compound; case; functional; remark; result
aqueous reaction of water with the ZrO2 model cluster Zr(OH)3-OZr(OH)3 that breaks the Zr–O bond; 2 further explicit waters, in pure water, hydrolysis; ωB97M-V/SMD//B3LYP-D4; "this method missed its lab check; in ωB97M-V/SMD it lies below a neighboring minimum, so is no barrier from that side; includes the metal's uptake of water; the metal may hold too few waters; forms with a further bridge, which can be much lower, were left out"; transition-state Gibbs energy with respect to the separated reactants (Zr–O scission, 25 °C) -13.4 kJ/mol
splitting of the silicon–bromine bond of Si(SiH3)3–Br (a cluster mimicking silicon etched with a halogen) by OH⁻ in water; 6 further explicit waters, etchant at 1 mol/L, direct path with no adduct; LC-ωPBE-D3(BJ)/SMD//B3LYP-D4; "this method missed its lab check; no saddle was found, so a constrained structure stands in for it"; G(TS) − G(separated reactants) for Si–O bond making, Si–Br bond breaking and 2 H transfers at 25 °C 32.3 kJ/mol